complex of one oxygen vacancy and 2 hydrogen atoms near the interface of SiO2 on the polar surfaces of GaN, 1.4 Å into amorphous SiO2 from interface 2 (N face, (000-1), of GaN) | TASK (remark: one site in one model; a metastable level in HSE06; the passivant doesn't stay bonded at the defect; the defect moves or rebonds away from this site; a nearby site is lower; a lower state of another sort isn't counted; includes a wider rearrangement of the stack; the same calculation in HSE06 missed its lab check) | defect transition level (+4/+3) above EV of GaN: 0.82 eV